DFT results

With DFT (r2SCAN), we obtain for As substituting for Al at the Al core of a 90° Shockley partial in aluminum arsenide (AlAs) [F4̄3m] (Burgers vector 1/6⟨112⟩, line along ⟨110⟩, glide plane (111), core structure: glide set, with the double-period reconstruction, one defect per 16.1 Å of line) (remark: this method missed its lab check in Si; includes the potential of a charged line, which depends on the cell) a segregation energy to the dislocation with EF at VBM + 0.78 eV, sign chosen so that positive means attraction of 2.14 eV and a segregation energy to the dislocation with EF at VBM + 1.29 eV, sign chosen so that positive means attraction of 1.54 eV.
Calculations on the etch reaction InF3(s) + 3 Hacnac(g) → In(acnac)3(g) + 3 HF(g) (acnac = 4-iminopent-2-en-2-olate) of crystalline InF₃ [R-3c] with rev-vdW-DF2//r2SCAN+rVV10 (remark: only r2SCAN+rVV10 has a lab check's verdict) yield a ΔE_overall per atom removed of 2.07 eV.